Calculated properties

* NiFe(10-10) (R-3m), 4.3 Å film: PBE (remark: doubtful: it includes the strain energy of another functional's geometry) surface energy 2.61 J/m2
* rock-salt zirconium nitride(001), 11.4 Å film: PBEsol surface energy 1.58 J/m2
* RuGe(110) (Pm-3m), 17.2 Å film: PBE surface energy 1.27 J/m2
* Pb5S4Se(100) (Immm), 8.6 Å film: AM05 (remark: doubtful: it includes the strain energy of another functional's geometry) surface energy 0.30 J/m2